Simulation summary

Q: What does DFT-r2SCAN give for an O atom (bonded to 1 In and 3 Zn; 2.91 Å from the defect) at an O vacancy holding one H (charge +1; as H on metal; the missing O was bonded to 4 Zn; nearest metals Zn at 1.8 Å, Zn at 1.8 Å, Zn at 2.0 Å, Zn at 2.4 Å and Zn at 3.1 Å) in amorphous In-Zn-O with In:Zn = 1:2 (remark: not checked against measurements; a learned potential made the glass; without the cell's charged background, about 0.2 eV higher per unit of positive charge; with the core hole its sign may differ)?
A: The initial-state O 1s binding-energy shift (relative to its element's mean in the defect-free film) is 0.36 eV and the initial-state O 1s binding-energy shift (relative to the same atom without the defect) is 0.08 eV.

Q: What does HSE06 on r2SCAN geometries give for an O atom (bonded to 2 In and 2 Ga at 1.88 to 2.49 Å) in amorphous 3:2:1 indium-gallium-zinc oxide (defect-free quenched configuration #3) (remark: such values missed their lab check; a learned potential made the glass)?
A: The quadrupole coupling C_Q of ¹⁷O is 5.25 MHz.

Task: estimate the DFT-r2SCAN result for S substituting for C at the Si core of a 90° Shockley partial in SiC (carborundum) in F-43m, No. 216 (Burgers vector 1/6⟨112⟩, line along ⟨110⟩, glide plane (111), core structure: glide set, with the double-period reconstruction, one defect per 12.3 Å of line).
Answer: distance from S to its nearest atom (in the bulk, charge +2) 2.18 Å and Löwdin charge of S (in the bulk, charge +2) 0.02 e

Task: estimate the r2SCAN ΔSCF on r2SCAN+rVV10 geometries result for a C atom (in C8H23HfN4; bonded to 2 H and N, and to C of the surface) of reacted Hf(NMe2)4 (split into C8H23HfN4 (on C) and H (on C)) on bare diamond(100), with symmetric dimers (2×1) (areal coverage of 0.99 per square nanometer) (remark: its lab check passed, but had no case like this; other products may be lower).
Answer: core-level C 1s binding energy (from the vacuum level of the adsorbate-free surface, calibrated to one measured line) 291.18 eV, core-level C 1s binding-energy shift (relative to the substrate's own line) 0.23 eV, initial-state part of the C 1s shift (relative to the substrate's own line) -0.29 eV and final-state (screening) part of the C 1s shift (relative to the substrate's own line) 0.52 eV

Q: What does rev-vdW-DF2 give for an ordered monolayer of the alkyne C8H6 (R-C≡CH → RCC* + ½ H2, R = phenyl) on bare (111)-oriented nickel surface (2-molecule cell, 4.81 molecules/nm²) (remark: this kind of calculation missed its lab check; such tilts were far too large)?
A: The mean tilt of the tails from the surface normal is 17 degrees.

Task: estimate the HSE06 ΔSCF on r2SCAN+rVV10 geometries result for a C atom (bonded to 3 H and Si; one of 2 alike) of intact adsorbed SiMe2(NMe2)2 on amorphous HfO2 with 6.7 F atoms/nm² (areal coverage of 0.84 per square nanometer) (remark: its lab check passed, but had no case like this; one small patch, and a learned potential made the glass; the surface is metastable, as it has a lower form).
Answer: core-level C 1s binding energy (from the vacuum level of the adsorbate-free surface, calibrated to one measured line) 290.58 eV

Task: estimate the rev-vdW-DF2 result for monatomic hydrogen adsorbed on the (110) facet of CoAl terminated by both Al and Co after uptake of 7.7 chlorine adatoms per square nanometer (lateral cell area: 0.91 nm²).
Answer: net Bader charge on the adsorbate -0.45 e, work function change on adsorption 0.04 eV and highest harmonic wavenumber of the adsorbate 1284 cm-1

Q: What does rev-vdW-DF2 give for W(110) with subsurface interstitial N (most favorable subsurface site in the top 2.15 Å for the most weakly adsorbed atom at a coverage of 10.5 N atoms per nm² (6 per supercell), the rest left on the surface)?
A: The vibrational frequency of N in the fixed host (lowest of three modes) is 472 cm⁻¹, the vibrational frequency of N in the fixed host (middle of three modes) is 475 cm⁻¹ and the vibrational frequency of N in the fixed host (highest of three modes) is 755 cm⁻¹.

Q: What does LAK on r2SCAN geometries give for an O atom (bonded to 3 In; to 3 In and 1 Zn without the defect; 2.77 Å from the defect) at an O vacancy holding one H (charge +1; as H on metal; the missing O was bonded to 3 In; nearest metals In at 2.0 Å, In at 2.3 Å, In at 2.4 Å, In at 3.1 Å and In at 3.2 Å) in amorphous In-Zn-O with In:Zn = 2:1 (remark: such values missed their lab check; a learned potential made the glass; the structure isn't a minimum in HSE06)?
A: The quadrupole coupling C_Q of ¹⁷O is 4.23 MHz.

Task: estimate the detailed balance with unit sticking on r2SCAN+rVV10//rev-vdW-DF2 result for CH3CH2CH2N(CH3)CH3 adsorbed on Al/Cu-terminated θ-CuAl2(101) (remark: the same calculation in rev-vdW-DF2 missed its lab check on binding energies).
Answer: log10 of the desorption rate constant in s⁻¹ (200 °C) 3.9, log10 of the desorption rate constant in s⁻¹ (300 °C) 6.2 and log10 of the desorption rate constant in s⁻¹ (400 °C) 7.9

Task: estimate the ωB97X-D3(BJ) result for the gas-phase ligand exchange W(CH3)3F3 + Al(CH3)3 → W(CH3)4F2 + Al(CH3)2F.
Answer: W-F distance (reacting bond in the first reactant) 1.86 Å, W-F Mayer bond order (reacting bond in the first reactant) 1.04, Hirshfeld charge on the W in the first reactant 0.80 e, Al-C distance (reacting bond in the second reactant) 1.96 Å, Al-C Mayer bond order (reacting bond in the second reactant) 1.05 and Hirshfeld charge on the Al in the second reactant 0.59 e

Task: estimate the optB88-vdW on rev-vdW-DF2 geometries result for an ordered monolayer of the thiol C11H24OS (R-SH → RS* + ½ H2, R = 11-hydroxyundecyl) on bare RuAl(110) (remark: this kind of calculation missed its lab check; r2SCAN+rVV10's magnetism here may be an artefact).
Answer: packing density with the lowest energy per molecule (out of 3.19, 3.99 and 5.32) 3.99 molecules/nm²

Task: estimate the DFT-r2SCAN result for an ordered alloy with Ga on 1 of 16 Ge sites in Ge in Fd-3m (neutral Ge15Ga cell of symmetry R3m, in tension along [111], other stresses relaxed).
Answer: true tensile stress (at 15% tensile strain) 14.1 GPa, true tensile stress (at 17.5% tensile strain) 14.8 GPa, true tensile stress (at 18.6% tensile strain) 14.9 GPa, true tensile stress (at 20% tensile strain) 14.8 GPa and true tensile stress (at 22.5% tensile strain) 14.0 GPa

Task: estimate the r2SCAN+rVV10 on rescaled rev-vdW-DF2 geometries result for a single substitutional As impurity in the surface plane of Ru(10-11) (remark: the same calculation in rev-vdW-DF2 missed its lab check on pure metals).
Answer: substitution energy (As taken from gaseous AsH3 minus 3/2 H2, Ru returned to solid Ru) -2.60 eV and segregation energy (from the like site 4.4 Å deep, negative if this site is favored) -2.74 eV

Q: What does HSE06 ΔSCF on r2SCAN geometries give for a C–vacancy defect pair (CB–VN) in hexagonal boron nitride (at the measured lattice, charge 0, atom: B with 2 N at 1.46 to 1.53 Å and 1 B at 1.99 Å, 1.3 Å from the defect) (remark: such values missed their lab check, which had only other elements)?
A: The core-level B 1s binding-energy shift (relative to the perfect crystal) is -0.26 eV.

Q: What does r2SCAN + defect scattering theory give for N at a vacancy of Cu near Cu on Al's site in CuAl in C2/m, No. 12 (replacing one 4i Al atom whose nearest neighbor is Cu at 2.50 Å, cell with β = 125°) (remark: not checked against measurements)?
A: The residual resistivity in the dilute limit (averaged over directions) is 26.1 μΩ cm per at.%, the residual resistivity in the dilute limit (along a) is 36.4 μΩ cm per at.%, the residual resistivity in the dilute limit (along b) is 20.4 μΩ cm per at.% and the residual resistivity in the dilute limit (along c) is 22.6 μΩ cm per at.%.

Task: estimate the LAK on r2SCAN geometries result for InSb:Sn (F-43m, N_Sn = 9.0×10²⁰ cm⁻³, 6.25% of In sites) (periodic doping, neutral charge state, lattice vectors held at pristine r2SCAN+rVV10 values, SOC off) (remark: not checked against measurements).
Answer: shift of the valence band edge on doping (aligned at the host's cores) -0.063 eV, spectral weight kept by the valence band edge 99 %, share of the valence band edge on Sn 1.0 %, shift of the conduction band edge on doping (aligned at the host's cores) -0.182 eV, spectral weight kept by the conduction band edge 94 % and share of the conduction band edge on Sn 4.8 %

Task: estimate the r2SCAN on HSE06 geometries result for a Zr–O defect pair (Zr_La–O_i) in hexagonal lanthanum(III) oxide in P-3m1, No. 164 (spin-1/2 center with charge 0, near-Cs symmetry) (remark: this charge is never the stable one).
Answer: net spin on all the La atoms 0.00 electrons, net spin on all the O atoms 1.00 electrons and net spin on all the Zr atoms 0.00 electrons

Task: estimate the HSE06 on r2SCAN geometries result for an In atom (bonded to 6 O at 2.05 to 2.36 Å) in amorphous 3:1:1 indium-gallium-zinc oxide (defect-free quenched configuration #7) (remark: such values missed their lab check, which had only other elements; a learned potential made the glass).
Answer: quadrupole coupling C_Q of ¹¹⁵In 301 MHz

Task: estimate the one-shot HSE06 on r2SCAN+rVV10 orbitals and geometries result for a free-standing (101) film of 4 cation layers cut from anatase (I41/amd) TiO2 (2×1 cell, with 1 × (3 O replaced by 2 N) on each face per 39 Å² cell) (remark: not checked against measurements; these methods wrongly put other TiO2 phases below rutile).
Answer: energy relative to the bulk rutile (P42/mnm) phase and free NH3 and H2O at 0 K 669.8 meV per cation and energy of the crystal that it was cut from relative to the bulk rutile (P42/mnm) phase -90.5 meV per cation

Q: What does r2SCAN+rVV10//rev-vdW-DF2 give for the reaction MoF5* + H* → MoF4* + HF* on Mo(110) precovered with 10.7 H per nm² (1.12 nm² cell) (remark: the same calculation in rev-vdW-DF2 missed its lab check on clean surfaces' barriers; an adsorbed state may be short-lived; only an estimate, as no saddle converged)?
A: The activation barrier from the separately adsorbed reactants is 1.92 eV.

Q: What does optB88-vdW//rev-vdW-DF2 give for CH3 adsorbed on Ir(111) precovered with 1.9 hfac per nm² (1.61 nm² cell, hfac: hexafluoroacetylacetonate) (remark: the same calculation in rev-vdW-DF2 missed its lab check on clean surfaces; the clean surface's cell may differ in width)?
A: The change in adsorption energy from the clean surface (positive if weaker) is 0.10 eV.

Q: What does r2SCAN ΔSCF on r2SCAN+rVV10 geometries give for an O atom (bonded to C) of intact adsorbed CO2 on amorphous Al2O3 with 7.2 F atoms/nm² (areal coverage of 0.90 per square nanometer) (remark: its lab check passed, but had no case like this; one small patch, and a learned potential made the glass; the surface is metastable, as it has a lower form; less sure, as electrons probably drifted into a level that the hole pulls down)?
A: The core-level O 1s binding energy (from the vacuum level of the adsorbate-free surface, calibrated to one measured line) is 542.37 eV, the core-level O 1s binding-energy shift (relative to the substrate's own line) is 4.65 eV and the final-state (screening) part of the O 1s shift (relative to the substrate's own line) is 1.52 eV.

Q: What does LC-ωPBE give for an O vacancy near the interface of SiO2 on the polar faces of 4H-SiC (3.5 Å into the amorphous SiO2 from interface 1, the Si face, (0001), of 4H-SiC against SiO2, total charge 0, reaction: Si-Si + a free H atom → Si• + H-Si, or a bridge of H) (remark: one path at one site in one model; the start is hardly a minimum; the reactants have a lower arrangement; the products have a lower arrangement; not checked against measurements)?
A: The reaction energy (final less initial state) is -2.13 eV.